reactant-side complex (gas-phase ligand exchange, SiH2F2 + AlH3 → SiH3F + AlH2F), S = 0 / ωB97X-D3(BJ) / Al-F bond distance (bond that forms during the reaction) 2.00 Å / MBO(Al–F) for the bond formed during the reaction 0.34
short-circuited Pt(001)/KNbO3(001)/Pt(001) capacitor with a tetragonal P4mm film, 16 cation planes, NbO2-terminated bottom and KO-terminated top, fcc Pt electrodes strained to the film, abrupt single-domain model, P up after spontaneous switching from P down, planes numbered from the bottom interface / r²SCAN+rVV10 (remark: not checked against measurements) / N(E_F) in cation plane 7 7.9e-05 per eV per cation / N(E_F) in cation plane 8 9.7e-07 per eV per cation / N(E_F) in cation plane 9 4.5e-05 per eV per cation / N(E_F) in cation plane 10 8.6e-07 per eV per cation / N(E_F) in cation plane 11 0.00036 per eV per cation / N(E_F) in cation plane 12 6.9e-06 per eV per cation
reaction CH3OH* → CH3* + OH* on Ir(111) precovered with 2.5 Me-amd per nm², 1.61 nm² cell, Me-amd: N,N'-dimethylacetamidinate / r²SCAN+rVV10//rev-vdW-DF2 (remark: the same calculation in rev-vdW-DF2 missed its lab check on clean surfaces' barriers; a lower path, on which other bonds change too, may exist) / transition-state energy relative to the adsorbed reactant 2.12 eV / reverse reaction barrier with respect to separately adsorbed products 2.29 eV / apparent activation energy relative to the gas-phase reactant 1.36 eV
zinc-blende InAs (F-43m), interstitial Zn, charge +2 / r2SCAN (remark: the host's gap nearly or wholly closes in this functional) / stretching force constant between zinc and each of its 4 nearest arsenic atoms 1.6 eV/Å² / stretching force constant between zinc and each of its 3 nearest indium atoms 1.2 eV/Å² / k_stretch(Zn–In) for the 4th–6th nearest In 1.2 eV/Å²
pristine GaN (10-10) facet, surface Ga atom (bonded to 3 N, and to As of the adsorbate; 0.1 Å below the adsorbate-free surface's top heavy atom) beside intact adsorbed AsH3, at a coverage of 1.01/nm² / r²SCAN ΔSCF on r²SCAN+rVV10 geometries (remark: its lab check passed, but had no case like this) / Ga 2p3/2 BE shift from the substrate signal 0.41 eV / Ga 2p3/2 BE shift from the substrate line (initial-state part only) 0.43 eV / final-state relaxation term in BE(Ga 2p3/2) − BE(substrate Ga 2p3/2) -0.02 eV
cubic BN (F-43m) containing 2.7×10²¹ cm⁻³ substitutional Ge on N sites (3.12% site fraction), neutral dopant in a 3m configuration, repeated periodically, cell clamped at the dopant-free r2SCAN lattice, SO coupling ignored / HSE06 on r²SCAN geometries (remark: not checked against measurements; another form is close in energy, and other methods may prefer it) / calculated first moment of the majority-spin Ge p-derived in-gap band, measured from the VBM 1.92 eV / calculated bottom of the majority-spin Ge p level in the gap above the valence band edge 1.60 eV / calculated upper edge of the majority-spin germanium p level in the band gap above the valence-band maximum 2.26 eV / majority-spin Ge p gap-state occupancy 100 % / Ge site projection of the spin-majority Ge p-derived gap state 33 %
α-AlF3(01-12) with one added AlF3 unit, ligand transfer F* + AlCl(CH3)2 → CH3* + AlFCl(CH3), which hands CH3 to the added Al atom (originally bonded to 5 F), 1.92 nm² cell / rev-vdW-DF2//r²SCAN+rVV10 (remark: not checked against measurements) / energy of the deepest minimum found relative to the separated reactants -2.72 eV / ΔE_reaction, most strongly bound state found to noninteracting products 2.51 eV
zincblende SiC, B–B defect pair (B_C–B_C), 3C polytype, charge -1, spin 1/2, about C2v symmetry, nucleus: Si with 4 C at 1.88 to 1.89 Å, 4.79 Å from the atom with the most spin, mean of 2 alike / DD-PBE0 on HSE06 geometries / net spin within the atom's Voronoi cell 0.007 electrons